TiVRuC in #164, Va_{Ti}[0], supercell of 32 atoms
functional: DFT-PBEsol
density of states within about 0.4 eV of the Fermi energy: 0.709 states/eV per atom

GeSiAs2O in Cc, (010) surface, 12.7 Å film
functional: HSE06@PBE
computed bandgap: 1.52 eV

Al₂Ga₂P₃As in #38
functional: PBEsol0
remark: doubtful: it includes the strain energy of another functional's geometry
mixing enthalpy with respect to Amm2 Ga₄P₃As and Amm2 Al₄P₃As: 3.376 meV per atom

wurtzite GaAs in P63mc, (10-10) surface, 13.8 Å film
functional: optB88-vdW
computed direct band gap: 0.720 eV
lab value: bulk GaAs (ZnS type, F-43m): band gap 1.35 eV (298 K)

Ti₂CN in #59, Pb_{Ti} (next to 2 C and 4 N), 25% Pb doping
functional: r2SCAN+SOC
density of states within about 0.4 eV of the Fermi energy: 0.309 states/eV per atom

GeSiN2O in Cm, (010) surface, 9.0 Å film
functional: DFT-PBE
CBM depth below vacuum: 4.70 eV

rutile SnO₂(100) in #136, 9.7 Å slab
functional: PBE+D3(BJ)
CBM depth below vacuum: 6.87 eV
lab value: SnO2 (P42/mnm): electron affinity 4.8 eV

Co₂Si(001) in #62, 3.5 Å slab
functional: DFT-PBEsol
density of states within about 0.2 eV of the Fermi energy: 1.106 states/eV per atom
spin polarization near the Fermi level: -64.90 %
maximum spin magnetic moment on a single atom: 1.083 μB